Computed values

## single F-for-O substitution in amorphous-phase InGaZnO₄
r²SCAN results
remark: a learned potential made the glass; not checked against measurements
standard deviation over sites of the reaction energy of filling the O vacancy (from ½F2, charge +2 when empty and +1 when filled, Fermi level at the conduction band minimum): 0.40 eV

## O-site Cl in amorphous Ga-Zn mixed oxide ([Ga]:[Zn] = 5:1)
HISS results
remark: a learned potential made the glass; not checked against measurements
standard deviation over sites of the reaction energy of filling the O vacancy (from ½Cl2, charge 0 when empty and +1 when filled, Fermi level at the conduction band minimum): 0.70 eV

## Cl on O's site in amorphous In2O3
r²SCAN results
remark: a learned potential made the glass; not checked against measurements; the sites that gave a value needn't be typical
standard deviation over sites of the reaction energy of filling the O vacancy (from ½Cl2, charge +2 when empty and +1 when filled, Fermi level at the conduction band minimum): 0.23 eV

## O-site Cl in amorphous In-Zn mixed oxide ([In]:[Zn] = 2:1)
DD-PBE0 results
remark: a learned potential made the glass; not checked against measurements; the sites that gave a value needn't be typical
standard deviation over sites of the reaction energy of filling the O vacancy (from ½Cl2, charge 0 when empty and +1 when filled, Fermi level at the conduction band minimum): 0.27 eV